DFT results

IrCl2(ads) → IrCl(ads) + Cl(ads) on Si-terminated IrSi(011) (axes b < a < c) by RPBE//rev-vdW-DF2 (remark: this method puts whole depositions too far uphill) -> ΔE of reaction with adsorbates at infinite separation -0.64 eV
NH2/NH-terminated amorphous Si3N4 (4.3 NH2/nm², 4.3 NH/nm²), reaction NH2* + triazole → C2H2N3* + NH3 (triazole = 1,2,4-triazole), A = 1.16 nm², P = 10 Pa by transition-state theory on rev-vdW-DF2//r²SCAN+rVV10 (remark: this method missed its lab check on sticking probabilities; a lower path may exist; its edge-sharing tetrahedra may be unusually reactive; one patch of a glass that a learned potential made; the slab has a lower form) -> activation energy for reaction out of the adsorbed state from the Arrhenius equation at 250 °C 1.34 eV, log10 of the forward rate constant from the adsorbed state (s⁻¹) at 250 °C -0.5, decadic logarithm of the reverse reaction rate constant, k in s⁻¹, at 250 °C 0.9, log10 of the reactive sticking coefficient at 250 °C -8.8
surface-bound MoI on silicon-terminated tetragonal MoSi2(112) by rev-vdW-DF2 (remark: this method missed its lab check) -> E_form (ref. Mo(s), HI(g), H2(g)) -1.62 eV
bare non-crystalline InGaZnO4, Si atom (in SiH3; bonded to 3 H, and to O of the surface) of reacted SiH4 (split into SiH3 (on O) and H (on Ga)), at a coverage of 0.86/nm² by PBEsol ΔSCF on r²SCAN+rVV10 geometries (remark: its lab check passed, but had no case like this; one small patch, and a learned potential made the glass; other products may be lower) -> silicon 2p3/2 ionisation energy referred to the adsorbate-free surface's vacuum level after calibration against a single measured line 106.20 eV
amorphous InZnO_x (In/Zn = 1/1), O atom (bonded to 3 In and 1 Zn; to 3 In and 2 Zn without the defect; 3.57 Å from the defect) at interstitial H (charge -1; as a hydroxyl; nearest metals Zn at 2.3 Å, In at 2.5 Å, In at 2.6 Å, In at 2.8 Å and In at 2.8 Å) by r2SCAN (remark: not checked against measurements; a learned potential made the glass; metals trap two of the electrons, and in HSE06 such forms are almost never as stable as charge +1; includes a lasting rearrangement of the glass; without the cell's charged background, about 0.2 eV higher per unit of positive charge; with the core hole its sign may differ) -> O 1s BE shift (initial state only) vs. mean O BE of the defect-free film -0.20 eV, initial-state O 1s core-level binding energy shift relative to the same atom in the defect-free structure -0.25 eV
amorphous SiO2 with an areal OH density of 4.1 groups/nm², reaction O-Si(SiCl3)Cl2* + H2O → O-Si(SiCl3)Cl(OH)* + HCl (co-reactant's ligand exchange; following O-H* + Si2Cl6 → O-Si(SiCl3)Cl2* + HCl; the grafted Si is bonded to one O of the surface; SiCl3 = trichlorosilyl), 1.45 nm² slab cell by transition-state theory on HSE06-D3(BJ)//r²SCAN+rVV10 (remark: r2SCAN+rVV10 missed its lab check on barriers; a higher saddle may lie on the way; one patch of a glass that a learned potential made) -> log10 of the gas-surface reaction rate in s⁻¹ per free site at a reactant gas pressure of 1 Torr and 100 °C -1.2, log10 of the gas-surface reaction rate in s⁻¹ per free site at a reactant gas pressure of 1 Torr and 200 °C -0.8, log10 of the gas-surface reaction rate in s⁻¹ per free site at a reactant gas pressure of 1 Torr and 300 °C -0.5, log10 of the gas-surface reaction rate in s⁻¹ per free site at a reactant gas pressure of 1 Torr and 400 °C -0.3, log10 of the rate constant in s⁻¹ from the adsorbed state at 100 °C 3.7, log10 of the rate constant in s⁻¹ from the adsorbed state at 200 °C 5.2
bond scission in adsorbed SiHBr yielding SiBr* + H* on the Si/Ti-terminated (131) plane of the C54 polymorph of TiSi2 (Miller indices for a < b < c) by harmonic transition-state theory on rev-vdW-DF2 (remark: this method missed its lab check on barriers; further bonds break past the saddle) -> log10 of the forward rate coefficient in s⁻¹ at 200 °C 6.2, log10 of the forward rate coefficient in s⁻¹ at 300 °C 7.6, log10 of the forward rate coefficient in s⁻¹ at 400 °C 8.5
a-InGaZnO (In:Ga:Zn = 2:1:3), Zn atom (bonded to 4 O at 1.84 to 2.10 Å), non-defective cell, melt-quench realization 2 by HSE06 on r²SCAN geometries (remark: such values missed their lab check; a learned potential made the glass) -> zinc-67 quadrupolar coupling C_Q -33.8 MHz
bare W(110), reaction Ru(tmm)(CO)3 → C7H5O3Ru* + H* (by C-H scission; Ru(tmm)(CO)3 = tricarbonyl(trimethylenemethane)ruthenium) at a full inhibitor layer of 3-hexyne (bound by hexyne → C6H9* + ½ H2; 3.4 per nm²), 1.48 nm² cell, gas at 10 Pa by transition-state theory on rev-vdW-DF2//r²SCAN+rVV10 (remark: not checked against measurements; assumes that the H is carried off; the top may be a constrained point on the way into the layer; with estimated vibrations) -> log10 of the net turnover frequency in s⁻¹ at 150 °C, neglecting competing reactions -34.3, log10 of the net turnover frequency in s⁻¹ at 250 °C, neglecting competing reactions -28.4, log10 of the net turnover frequency in s⁻¹ at 350 °C, neglecting competing reactions -24.3
gas-phase reaction between WO2Cl2 and SiH4 yielding the addition product W(SiH3O)(OH)Cl2 by ωB97X-D3(BJ) -> separation in the product of the hydrogen and silicon atoms whose bond was cleaved 4.93 Å, Mayer bond order (MBO) of the cleaved H–Si bond in the product 0.00, r_H–O (new bond, product geometry) 0.97 Å, Mayer bond order of the new H-O bond in the product 0.93, r_Si–O (new bond, product geometry) 1.66 Å, Mayer bond order of the new Si-O bond in the product 1.01
H at an interstitial site in amorphous In-Ga-Zn oxide (In:Ga:Zn = 5:1:3 at. ratio) by r2SCAN (remark: a learned potential made the glass; not checked against measurements; some of its traps are shallow in r2SCAN, and may ionise in a larger cell) -> standard deviation across sites of the energy of a hydroxyl next to two trapped electrons relative to the hydride in charge state -1 0.33 eV
two-dimensional SnSe monolayer with the SnS-type lattice, nonpolar phase at the polar phase's lattice constants, under +1% biaxial strain by HSE06 on r²SCAN+rVV10 geometries (remark: not checked against measurements) -> relative energy (polar phase set to zero) 91.66 meV per 4-atom cell
CaNiN (P42/mmc) by RPBE (remark: not checked against measurements) -> Fermi surface area (both spin channels included) 21.2 Å⁻², ⟨vF⟩ 4.29 ×10⁵ m/s, g(EF), electronic density of states per atom at the Fermi level 0.478 states/(eV atom)
pseudomorphic Fe on Ag(100) by r²SCAN+rVV10 (remark: this method missed its lab check on wetting) -> formation energy per atom of monolayer 1 relative to the unstrained bulk metal (negative = wetting) 1.35 eV, ΔE per atom for adding monolayer 2 from unstrained bulk metal -0.12 eV, ΔE per atom for adding monolayer 3 from unstrained bulk metal 0.02 eV, change in surface energy on adding the first monolayer, relative to the bulk metal 2.61 J/m2, Eb(1 ML) = (E_slab + N E_atom − EML/slab)/N 3.53 eV, burial energy per atom of the first monolayer, below the substrate's top layer -0.44 eV
cubic rhodium (Rh) (Fm-3m), Co_Rh defect by RPBE -> m_loc(Co defect), sign relative to the total moment of the cell 1.89 μ_B
fluorine substituting for oxygen in amorphous indium gallium zinc oxide (In:Ga:Zn = 2:3:1), O site, d(Ga–O) = 1.85, 2.02 Å and d(In–O) = 2.09 Å in the defect-free cell by HSE06 (remark: a learned potential made the glass; not checked against measurements; one site in one model) -> trap depth Ec − Et (+/−) -1.26 eV
clean (100) surface of TiN, reaction Si(nPr)(OMe)3 → C6H15O3Si* + H* (by C-H scission, with the H going to the surface's N; Si(nPr)(OMe)3 = trimethoxy(propyl)silane), A = 1.16 nm², P = 10 Pa by transition-state theory on rev-vdW-DF2//r²SCAN+rVV10 (remark: this method missed its lab check on sticking probabilities; crowded by its periodic images; the product can fall back, so it assumes a further step that takes 1 s; with estimated vibrations) -> log10 of the net turnover frequency in s⁻¹ at 150 °C, neglecting competing reactions -13.1, log10 of the net turnover frequency in s⁻¹ at 250 °C, neglecting competing reactions -10.9, log10 of the net turnover frequency in s⁻¹ at 350 °C, neglecting competing reactions -11.7, log10 of the net turnover frequency in s⁻¹ at 450 °C, neglecting competing reactions -12.3
gaseous WO(OH), name: hydroxooxotungsten by ωB97M-V//ωB97X-D3(BJ) -> proportion of W 6s character in the vertically ionised molecular orbital 43 %, proportion of W 5d character in the vertically ionised molecular orbital 39 %, proportion of O 2p character in the vertically ionised molecular orbital 13 %, share of the vertical-ionization hole orbital not accounted for by the isolated atoms' occupied shells 5 %, r_rms of the orbital vacated on vertical ionisation 1.5 Å
perovskite-type CaTiO3 in which tin replaces 1 of the titanium atoms in 8 formula units, stress-free, space group P1, pseudocubic axes a ≤ b ≤ c by r²SCAN+rVV10 (remark: not checked against measurements; functionals disagree on how polar it is; includes local shifts around the defects) -> mean polar displacement Δ_Ti along a 0.000 Å, b component of the average Ti polar displacement 0.029 Å, mean Ti polar displacement ⟨uc⟩ 0.032 Å
amorphous HfO2 with 6.7 OH per nm², reaction HfCl4 → HfCl3* + Cl* at a full inhibitor layer of bis(dimethylamino)dimethylsilane (bound by SiMe2(NMe2)2 + H* → SiC4H12N* + C2H7N; 1.7 per nm²), 1.19 nm² cell by ωB97M-V//r²SCAN+rVV10 (remark: not checked against measurements; includes a rearrangement of the surface; one patch of a glass that a learned potential made) -> ΔE‡ relative to the separated reactants -1.46 eV, activation energy from the adsorbed state 1.06 eV, shift of the transition-state energy by the inhibitor, inhibited less uninhibited surface, each at its best site 1.08 eV, reaction energy before product desorption, relative to the separated reactants -1.59 eV
hydrogenated amorphous silicon, with 10% H (modelled as H12Si108), one HF molecule, at one cell's lowest site, centred 2.43 Å from the nearest atom of the undisturbed glass, closest contact H to H 1.60 Å, at rest by r²SCAN+rVV10 (remark: a learned potential made the glass; for the intact gas, which may also react with the glass) -> largest harmonic wavenumber of the guest species with the host immobilized 3710 cm⁻¹, 2nd highest harmonic vibrational wavenumber of the guest in the rigid glass 390 cm⁻¹, 3rd highest harmonic vibrational wavenumber of the guest in the rigid glass 380 cm⁻¹, 4th highest guest harmonic frequency in the frozen-host approximation 120 cm⁻¹, 5th highest guest harmonic frequency in the frozen-host approximation 50 cm⁻¹, 6th highest guest harmonic frequency in the frozen-host approximation 40 cm⁻¹
amorphous InGaO_x (In/Ga = 1/2), O atom (bonded to 3 Ga; 2.85 Å from the defect) at an O vacancy (charge 0; the missing O was bonded to 4 Ga; nearest metals Ga at 1.8 Å, Ga at 2.1 Å, Ga at 2.3 Å, Ga at 2.3 Å and Ga at 3.2 Å) by r2SCAN (remark: such values missed their lab check; a learned potential made the glass) -> ¹⁷O quadrupole coupling constant (C_Q) 6.97 MHz, quadrupolar asymmetry parameter ηQ 0.55
ullmannite-type PdSbS (P213), geometry optimized at the r²SCAN level by r²SCAN+SOC + Boltzmann transport with a constant relaxation time (remark: the same calculation in r2SCAN missed its lab check on Hall coefficients for a constant mean free path; the mean Hall coefficient's sign depends on the scattering that is assumed) -> ordinary RH at 295 K (low-field limit, negative if electron-like) -11.5 ×10⁻¹⁰ m³/C
gas-phase reaction MoOCl4 + HOSiH2OSiH2OH → MoO(OSiH2OSiH2OH)Cl3 + HCl, second reactant: a molecular model of a pair of neighbouring silanols; surface modeled: silica by ωB97M-V//ωB97X-D3(BJ) -> κ_Eckart (highest TS, 100 °C) 0.67, κ_Eckart (highest TS, 200 °C) 0.70, κ_Eckart (highest TS, 300 °C) 0.72, κ_Eckart (highest TS, 400 °C) 0.74
CH3CH2OH adsorbed on Ru(0001) by r²SCAN+rVV10//rev-vdW-DF2 (remark: the same calculation in rev-vdW-DF2 missed its lab check) -> Ead (negative = bound) -1.02 eV, formation energy w.r.t. CH4(g) + H2O(g) + H2(g) 0.83 eV
bare NiAl (110) substrate, Cl atom (bonded to Mo, and to Al of the surface; Cl-Mo 2.68 Å, Cl-surface Al 2.25 Å) of intact adsorbed MoOCl4, at a coverage of 1.08/nm² by PBEsol ΔSCF on r²SCAN+rVV10 geometries (remark: its lab check passed, but had no case like this; may be in another magnetic state; at best metastable, as a reacted form is lower) -> Cl 2p3/2 core-level binding energy relative to EF (calibrated against one experimental peak) 198.40 eV
Ir(acac)(CO)2 adsorbed on Ir(111) precovered with 2.5 acac per nm², 1.61 nm² cell, acac: acetylacetonate by optB88-vdW//rev-vdW-DF2 (remark: a rough estimate, and no saddle; the path's top lies elsewhere) -> penetration barrier through the adlayer, relative to the gas-phase molecule 0.76 eV
a-InGaZnO (In:Ga:Zn = 1:3:6), O atom (bonded to 2 Ga and 1 Zn; 3.13 Å from the defect) at an O vacancy holding one H (charge -1; as H on metal; the missing O was bonded to 1 Ga and 3 Zn; nearest metals Ga at 1.7 Å, Zn at 2.0 Å, Zn at 2.7 Å, Zn at 3.1 Å and Zn at 3.2 Å) by HSE06 on r²SCAN geometries (remark: such values missed their lab check; a learned potential made the glass; it may ionize in a larger cell; metals trap two of the electrons, and in HSE06 such forms are almost never as stable as charge +1) -> ¹⁷O quadrupole coupling constant (C_Q) 6.07 MHz
amorphous InGaO_x (In/Ga = 3/1), O atom (bonded to 1 In and 2 Ga at 1.81 to 2.19 Å), non-defective cell, melt-quench realization 2 by r²SCAN with semicore states (remark: such values missed their lab check; a learned potential made the glass) -> ¹⁷O quadrupole coupling constant (C_Q) 5.44 MHz
formation of cyclo[CCCHCHCHCH]* and H* from cyclo[CCHCHCHCHCH]* on the Si termination of tetragonal WSi2(112) by rev-vdW-DF2 (remark: not checked against measurements) -> ΔE of reaction with adsorbates at infinite separation 0.18 eV
monoclinic InPt (C2/m), r²SCAN geometry, b < c < a setting by HSE06 + Boltzmann transport with a constant mean free path (remark: not checked against measurements) -> three-axis average of the transverse orbital MR at a field-mean free path product of 100 T nm 2.4 %, three-axis average of the transverse orbital MR at a field-mean free path product of 1000 T nm 57 %, orbital contribution to the longitudinal magnetoresistance at Bλ = 100 T nm, averaged over x, y and z 1.4 %, orbital contribution to the longitudinal magnetoresistance at Bλ = 1000 T nm, averaged over x, y and z 29 %
Hf0.5Zr0.5O2 (Pca2₁) doped with Te at 12.5% of the cation sublattice, zero external stress, single Hf14Zr14Te4O64 SQS cell, concerted ferroelectric switching by O migration across the cation layers via Pbcm by LDA (remark: the same calculation in r2SCAN+rVV10 missed its lab check; real films switch at far lower fields) -> forward intrinsic coercive field (maximum-slope estimate from the switching path) 18.4 MV/cm, intrinsic coercive field from the maximum slope of the switching path, backward 18.8 MV/cm